Calculated properties

Compound; Symmetry; System; Method; Remark; Result
Sr_i in amorphous AlN; -; charge 0, mean over cells' lowest sites; DFT (r2SCAN); "not checked against measurements; a learned potential made the glass; the glass settled further in some cells"; "dissolution energy relative to bulk Sr 1.13 eV; solution energy relative to an isolated Sr atom -0.69 eV"
tetragonal Ta (tantalum); No. 136; substitutional palladium (Pd_Ta), the lowest of the inequivalent sites; DFT (r2SCAN); not checked against measurements; dissolution energy of Pd, referenced to bulk Pd -0.82 eV
the gas-phase protolysis Co(EtCp)2 + N2H4 → Co(NH2NH)(EtCp) + EtCpH; -; EtCpH: 1-ethylcyclopentadiene; ωB97X-D3(BJ); -; "reaction entropy ΔSr (298 K, 1 bar) 32.9 J/(mol K); ZPE correction to ΔH_rxn -1.1 kJ mol⁻¹"
OH-terminated m-ZrO2(-111) (4.5 bridging OH nm⁻²); -; "Br atom (bonded to Hf, and to Zr of the surface; accepting an H bond from O; one of 2 alike) of intact adsorbed HfBr4, coverage 0.75 per nm²"; r2SCAN on r2SCAN+rVV10 geometries; a bond of the surface opens; "Bader atomic charge q(Br) in the electronic ground state -0.63 e; atoms-in-molecules (AIM) charge on Br with the core vacancy present and its charge counted 0.06 e; adsorbate Bader electron gain in the core-hole state (overstates charge transfer) 0.18; range (max − min) of Br 3d5/2 shifts over like atoms in the initial-state approximation 0.09 eV"
tetrakis(dimethylamino)titanium on the bare (100) face of Cu; -; coverage 0.99 per nm², intact; rev-vdW-DF2; the same calculation in r2SCAN+rVV10 missed its lab check; ΔE_ads (negative means binding) -1.27 eV
hexagonal titanium aluminum carbide (Ti2AlC); No. 194; MAX-phase structure, in shear on (0001) along [2-1-10], other stresses relaxed; RPBE; the same calculation in r2SCAN missed its lab check; ideal shear strength τ_max (first peak of true stress vs. strain) 9.87 GPa
H2 adsorbate on the Si termination of TiSi2(111) (C54 structure) with an existing hydrogen adlayer of 17.6 atoms nm⁻²; -; 1.36 nm² cell; r2SCAN+rVV10//rev-vdW-DF2; "the same calculation in rev-vdW-DF2 missed its lab check on clean surfaces; the surface itself rearranges; the layer has a lower arrangement that the search missed; the search may have missed a lower arrangement of the layer; may include a further rebuilding of the surface"; "binding energy to the surface (negative if bound) -0.04 eV; coverage-induced change in adsorption energy from the clean surface (positive if weaker) 0.00 eV"
monoclinic HfO2; P21/c; Gd on Hf's site; DD-RSH-CAM; "this method missed its lab check; 4f levels left out"; "(+1/−1) level relative to the valence band maximum 1.53 eV; (+1/−1) level's depth below the conduction band minimum 5.32 eV"
threefold-coordinated Si atom with one dangling bond and three O neighbours, near the interface between SiO2 and Si0.75Ge0.25(001) strained to the Si lattice; -; 3.6 Å into the amorphous SiO2 from interface 2, total charge 0, reaction: Si• + NH3 → Si-NH2 + H; DFT (r2SCAN); "one path at one site in one model; the bonds that change differ from those named; an end point may not be fully relaxed; the products have a lower arrangement; not checked against measurements"; backward barrier 0.09 eV
initially bare Al(111), then modified (added F: 14.5 per nm²); -; recoil ejection of F from the surface, kick along the outward normal to the F atom, which has 1 F-Al bond to the surface and is outermost, 0.83 nm² cell at 0 K; DFT (r2SCAN); this method missed its lab check on differences between elements' cohesive energies; neutral F removal energy at frozen geometry 7.05 eV
α-alumina; -; chlorine–yttrium complex (Cl_O–Y_Al), charge 0, spin 1/2, about C1 symmetry, nucleus: Cl with 3 Al at 2.12 to 2.24 Å and 1 Y at 2.44 Å, part of the defect, 2.44 Å from the atom with the most spin; hybrid DFT (HSE06); "this charge is never the stable one; the isotropic part lacks core polarization; in a test radical the isotropic part was over 25% off the all-electron value"; "smallest-magnitude principal value of the ³⁵Cl hyperfine tensor 8.56 MHz; ³⁵Cl principal hyperfine coupling constant of intermediate magnitude 11.7 MHz; largest-magnitude principal value of the ³⁵Cl hyperfine tensor 12.2 MHz"
wurtzite ZnO; P63mc; Bi on Zn's site, charge +2, spin 1/2, about C3v symmetry, nucleus: Zn with 4 O at 1.92 to 2.05 Å, 2.05 Å from the atom with the most spin, mean of 6 alike; PBEsol on HSE06 geometries; "another electronic state than HSE06's; not a gapped ground state in this method"; "eQV_zz/h (⁶⁷Zn) 17.9 MHz; spin density integrated over the atom's Voronoi cell 0.003 electrons"
reaction Hf(HN(CH3)2)(N(CH3)2)3N* → Hf(N(CH3)2)3N* + HN(CH3)2* on Hf/N-terminated HfN(100); -; -; harmonic transition-state theory on RPBE//rev-vdW-DF2; only an estimate, as no saddle converged; "log10(k1/s⁻¹), forward step, T = 200 °C 13.0; log10(k1/s⁻¹), forward step, T = 300 °C 13.1; log10(k1/s⁻¹), forward step, T = 400 °C 13.1; base-10 logarithm of the per-site reverse rate constant in s⁻¹ at 300 °C and unit coverages 3.8"
4H-SiC(11-20) surface covered with H atoms; -; "reaction SiH4(g) + H* → SiH3* + H2(g) (exchange with a surface group; the molecule's Si atom gives one of its own H atoms to the leaving group, and takes the surface's) at a surface Si atom, 1.07 nm² cell"; rev-vdW-DF2//r2SCAN+rVV10; not checked against measurements; "E_ads before reaction (negative = bound) -0.20 eV; final-state energy with the by-product desorbed, referenced to the isolated reactants 0.09 eV; net energy change for adsorption plus surface reaction, starting from separated reactants and excluding product desorption 0.09 eV; ΔE_des (gaseous product) 0.00 eV"
second transition state of Si-Ge bond rupture in the wet etching of SiGe by aqueous HF2⁻ (cluster model Si(OH)F2-GeH3); -; "3 further explicit waters, etchant at 1 mol/L, associative path; at this point: Si-F forms and 4 H transfers"; ωB97M-V/SMD//B3LYP-D4; -; "Wiberg bond index of the Si–Ge bond to the leaving group 0.79; intrinsic atomic orbital partial charge on the central silicon atom 1.71 e; IAO partial charge of the leaving germanium atom 0.04 e; WBI(Si–F, forming) 0.20"
insertion channel of the gas-phase GeH2 + MoO2Cl2 reaction leading to MoO2(GeH2Cl)Cl; -; -; CCSD(T)//ωB97X-D3(BJ); the same calculation in ωB97M-V missed its lab check on transition metals' reaction enthalpies; enthalpy of reaction at 298 K -136.1 kJ mol⁻¹